First-principles data

GeSi₃O₈ [Cmmm], neutral vacancy on the oxygen sublattice (site 2 of 3), 24-atom simulation cell, with respect to the elemental phases by PBEsol → E_form 5.4 eV
Ga₄Te₃S [P3m1], neutral vacancy on the gallium sublattice (site 1 of 4), -2% biaxial (0001) strain, 32-atom supercell, elemental reference states by PET-OMAD-S+D3(BJ) (machine-learned potential) → E_form 1.6 eV
InGaAlAs₃ [P1], neutral indium-on-gallium antisite (site 2 of 2), 24-atom simulation cell, with respect to the elemental phases by PBE → E_form 0.3 eV
Cd₂ZnSTe₂ [P3m1], neutral tellurium-on-cadmium antisite (next to 3 S and 1 Te), 24-atom simulation cell, with respect to the elemental phases by PBEsol → E_form 2.6 eV